- BiSbSe3 (space group Cc), +2% biaxial strain in the (100) plane: r²SCAN volume 32 Å³/atom
- Pd2Si3 (space group P-3m1): SevenNet-l3i5 (machine-learned potential) (remark: doubtful: it relaxed to a cell whose proportions differ from the given one's by over 8%) formation energy -0.3 eV/atom
- t-HfO2: PBE computed band gap 4.8 eV [expt.: HfO2 (monoclinic, P21/c): band gap = 5.7 eV]
- AsBrHgMg (space group P3m1): LDA volume 29 Å³/atom
- AgCuNiSn (space group F-43m): PET-OMat-S (machine-learned potential) volume 16 Å³/atom
- CaCo10Zr (space group P6/mmm): PET-OMat-S (machine-learned potential) formation energy 0.0 eV/atom
- SnTe2Zn (space group P-4m2): LDA formation energy -0.1 eV/atom
- CCd2Rb4S2 (space group P4/mmm): PET-MAD-S 1.6 (machine-learned potential) elastic constant C11 32.42 GPa, elastic constant C12 12.47 GPa, elastic constant C13 10.42 GPa, elastic constant C33 36.58 GPa, elastic constant C44 3.01 GPa